DFT results

Mn₅Co₆Ge (Immm), neutral vacant Co site (Va_Co)
functional: r2SCAN meta-GGA
vacancy-induced change in total magnetic moment: 2.93 μ_B

chalcopyrite MgSnAs2 (I-42d)
functional: HSE06 hybrid DFT
p-type Fermi surface complexity factor calculated with the HSE06 hybrid functional: 0.9
smallest principal hole effective mass (HSE06): 0.43 m0
HSE06 hole effective mass along the heaviest direction: 0.60 m0
smallest HSE06 direct gap between the top two valence bands near the band edge: 0.00 eV
assured p-type complexity factor at the HSE06 level: 0.9
assured hole density-of-states effective mass (HSE06): 0.48 m0

Mo₈Zn₅₆F (F4̄3m), ISPIN = 1
functional: r2SCAN meta-GGA
atomic volume: 14 Å3/atom

Bi8MnAl7(BO3)16 (C2)
functional: r2SCAN meta-GGA
heat of formation: -2.4 eV/atom

SrCa₇Sc₁₆Se₃₂ (C2/m)
functional: HSEsol
density: 4.30 g/cm3
decomposition energy ΔE_d (compound minus competing phases): 14 meV/atom

barium chlorapatite (Ba₅(PO₄)₃Cl)
functional: HSE06 hybrid DFT
computed direct gap E_g^dir: 6.90 eV
computed band gap including spin-orbit coupling: 6.85 eV
density: 4.72 g/cm3
decomposition energy ΔE_d (compound minus competing phases): -29 meV/atom
experimental value: density = 4.83 g/cm³ (alforsite, apatite type)

TiMn₂GaC₂ (P6₃/mmc)
functional: r2SCAN meta-GGA
magnetic moment: 0.0 μB per atom

allabogdanite (Fe₂P) (Pnma), (210) surface
functional: r2SCAN meta-GGA
H adsorption energy (r2SCAN): -0.634 eV